SevenNet-l3i5 (machine-learned potential) run on Na2NbVS4 (#187) (remark: without LO-TO splitting) finished: highest optical phonon frequency at Γ = 374 cm^-1
DFT (PBEsol) run on Ga2AlAs3 (#119), +1.2% biaxial strain in the (001) plane (remark: without LO-TO splitting) finished: highest optical phonon frequency at Γ = 366 cm^-1